DFT results

crystal & symmetry & case & measured & method & remark & result \\
\hline
rhombohedral BiSbSe3 & R3m & freestanding sheet, 2L & - & PBE+D3(BJ) & - & mean distance to the nearest neighbour 2.862 Å; height between the outermost atoms 16.43 Å; mean spacing of the layers 9.475 Å \\
thortveitite-type As2Cd2O7 & - & (110) surface plane, 16.4-Å-thick slab & - & PBEsol & - & calculated band gap 1.84 eV \\
WC-type NTa & - & - & NTa (ε, hexagonal, P-62m): band gap = 0 eV (a metal, no gap) & LDA (VWN) & - & calculated band gap 0.00 eV \\
rhombohedral Ag2In & R-3m & - & - & MACE-MPA-0 (machine-learned potential) & - & formation energy 0.02 eV/atom \\
half-Heusler NiSiTi & - & - & - & SevenNet-l3i5 (machine-learned potential) & - & shear modulus (Hill average) 55.05 GPa; Young's modulus (Hill average) 150.5 GPa; elastic constant C11 255.3 GPa; elastic constant C12 155.3 GPa; elastic constant C44 58.71 GPa; Poisson's ratio (Hill average) 0.367 \\
tetragonal FeSb2 & I4/mcm & Cr at the Fe position, sublattice concentration 1/8 & - & PBEsol & - & density of states within about 0.4 eV of the Fermi level 0.802 states/eV per atom; spin polarisation near the Fermi level 5.52 %; net spin moment of the cell 0.574 μB; largest spin moment on one atom 1.912 μB \\
Hf2ZrS4Te2 & C2/m & sheet, 1 layer & - & r2SCAN+D3(BJ) & - & mean distance to the nearest neighbour 2.617 Å; height between the outermost atoms 3.740 Å; lattice constant a 6.511 Å; lattice constant b 11.27 Å \\
trigonal C4Cs4PdPt & P-3m1 & Co at the Pd position, sublattice concentration 1/4 & - & optB88-vdW & doubtful & net spin moment of the cell 1 μB \\
trigonal Cl6FeRu & P-31m & neutral Fe interstitial, 24 atoms per supercell & - & rev-vdW-DF2 & - & density of states within about 0.4 eV of the Fermi level 0.917 states/eV per atom; spin polarisation near the Fermi level -43.29 %; net spin moment of the cell 18.78 μB; largest spin moment on one atom 3.572 μB \\
orthorhombic N5Nb3 & Cmcm & (001) surface plane, 5.2-Å-thick slab & - & PW91 & doubtful: it includes the strain energy of another functional's geometry & surface energy 1.55 J/m2 \\
B2 AgSc & Pm-3m & Ta at the Sc position, sublattice concentration 1/16 & - & r2SCAN & - & lattice constant a 3.410 Å; mean distance from the doped site to its 8 nearest neighbours 2.892 Å; change in volume per atom -0.826 % \\
cubic Ca4O3Se & Pm-3m & - & - & MACE-MPA-0 (machine-learned potential) & - & shear modulus (Hill average) 55.02 GPa; Young's modulus (Hill average) 136.0 GPa; highest zone-centre vibration of the computed cell 380.2 cm⁻¹; Poisson's ratio (Hill average) 0.236; longitudinal speed of sound in a polycrystal 6.914 km/s; transverse speed of sound in a polycrystal 4.065 km/s \\